Ba2Ni2Ir (No. 166) by r²SCAN+rVV10 => field gradient Vzz (Ir) 15.4 ×10²¹ V/m², field gradient's asymmetry (Ir) 0.00, quadrupole coupling size (Ir) 303 MHz, highest NQR line (Ir) 152 MHz